HSE06 gives rhombohedral CsY3Sb2Te2 [R-3m] (remark: without spin-orbit coupling) a calculated VBM–CBM gap of 0.25 eV.
HSE06+D3 gives monoclinic cesium lead tin telluride (Cs8PbSn3Te12) [P2/m] a calculated VBM–CBM gap of 1.19 eV.
HSE06 gives hexagonal potassium niobium molybdenum selenide (KNbMo2Se6) [P-62m] a calculated VBM–CBM gap of 1.36 eV.
HSE06 gives monoclinic thallium tungstate (Tl2WO4) [C2/m] a calculated VBM–CBM gap of 3.99 eV.
HSE06 gives monoclinic Cs2NiSiTe4 [C2/c] a calculated VBM–CBM gap of 1.88 eV.
HSE06 predicts that orthorhombic Li2CuPO4 [Cmcm] has a calculated VBM–CBM gap of 3.74 eV.
GW (G0W0 from r²SCAN) predicts that triclinic BeSi4O9 [P-1] (start: r²SCAN) has a calculated VBM–CBM gap of 9.53 eV.
HSE06 gives Lu3As5O12 [R3] a calculated VBM–CBM gap of 4.99 eV.
HSE06 predicts that diopside-type CaMgGe2O6 has a calculated VBM–CBM gap of 5.17 eV.
HSE06 predicts that orthorhombic ordered GaSb0.5As0.5 [Pna21] has a calculated VBM–CBM gap of 1.07 eV. As measured, GaSb0.5As0.5 (alloy, F-43m) has a band gap of 0.81 eV.
HSE06 predicts that gamma-silicon nitride [Fd-3m] has a calculated VBM–CBM gap of 4.79 eV. In experiments on Si3N4 (Fd-3m), the band gap is 5.05 eV (γ, spinel, direct).
DD-RSH-CAM with spin-orbit coupling gives monoclinic LiBaSrMg2AlN4 [P21/m] a calculated VBM–CBM gap of 3.06 eV.
DD-RSH-CAM with spin-orbit coupling predicts that rhombohedral copper indium aluminum oxide (Cu7InAl6O14) [R-3] has a calculated VBM–CBM gap of 4.07 eV.
HSE06 gives monoclinic NaAgAu2Hf2O6 [C2/m] a calculated VBM–CBM gap of 3.01 eV.
r2SCAN predicts that KSr5Ni8Zn4Ge7As5 [P4mm] has a calculated VBM–CBM gap of 0.00 eV.
r²SCAN+rVV10 gives tetragonal Ba-Ir-Sn compound BaIrSn [P4/nmm] a calculated VBM–CBM gap of 0.00 eV.
HSE06 predicts that orthorhombic silicon carbide (SiC) [Pbca] has a calculated VBM–CBM gap of 3.28 eV. In experiments on SiC (α (hexagonal), P63mc), the band gap is 3.0 eV.
HSE06 predicts that monoclinic cesium lithium oxide (CsLiO) [P21/c] has a calculated VBM–CBM gap of 3.95 eV.
PBEsol gives trigonal calcium copper telluride (Ca4Cu2Te3) [P-3m1] a calculated VBM–CBM gap of 0.00 eV.
r²SCANh predicts that Ge23RuN32 [P-43m] has a calculated VBM–CBM gap of 1.79 eV.
HSE06 predicts that antifluorite Li2S [Fm-3m] has a calculated VBM–CBM gap of 4.34 eV.
HSE06 predicts that tetragonal NaCa12Sn4SbTe18 [P4mm] has a calculated VBM–CBM gap of 0.86 eV.
r2SCAN predicts that TbMgPd [P-62m] (remark: 4f levels left out) has a calculated VBM–CBM gap of 0.00 eV.
HSE06 gives CuInSiS4 [I-4] a calculated VBM–CBM gap of 2.82 eV.